First-principles data

ScGaSi (C2/m, #12)
functional: r2SCAN meta-GGA
permittivity at 633 nm (ε1): -0.86
permittivity at 633 nm (ε2): 24

LaAg₂Ga₂ (P4/nmm, #129)
functional: r2SCAN meta-GGA
permittivity at 633 nm (ε1): -9.0
permittivity at 633 nm (ε2): 14